GGA-PBEsol run on (110)-oriented TiNbCu2 surface in P4mm, #99, 4.4 Å thick finished: work function = 4.30 eV